Calculations on a (110)-oriented slab of IrYCa (≈7-Å-thick layer) with HSE06 hybrid DFT (remark: doubtful: the gap is so narrow that the bands may be crossed or inverted) yield a computed band gap of 0.10 eV.
Calculations on a (110)-oriented slab of In2Ir (roughly 9 Å in thickness, outermost In sites occupied by Zn) with DFT (PBEsol) yield an average nearest-neighbour interatomic distance of 2.573 Å, a z_max − z_min of the atomic positions of 6.243 Å and a nearest-neighbor distance between a substituted site and the rest of the film of 2.546 Å.
With SG4, we obtain for a neutral Cu-on-Ti antisite in Ti2CoCuAl4 (R-3m) (32-atom cell, from the pure elements) a ΔE_f of -1.40 eV.
With HSE06 hybrid DFT, we obtain for the In2PAs(110) surface (#123) (8.3 Å slab) a computed band gap of 0.00 eV.